Calculated properties

compound  symmetry  method  result  experimental value
LiAg$_{2}$SbSe$_{4}$  P-42m, no. 111  HSE06 hybrid DFT  formation energy -0.4 eV/atom  -
rock-salt RbCl  Fm-3m  DFT (PBEsol)  mean electronic relative permittivity 2.394; long-wavelength refractive index (mean over directions) 1.547; birefringence (extraordinary less ordinary index) 0.000  electronic permittivity = 2.18 (298 K), refractive index = 1.493 (β, at 589 nm)
EuLi4P3  P4/mmm  DFT (PBEsol)  bulk modulus 48 GPa  -
Mo3Se2S2Te2  Cm  rVV10  hole mass (harmonic mean over directions) 1.019 m_e  -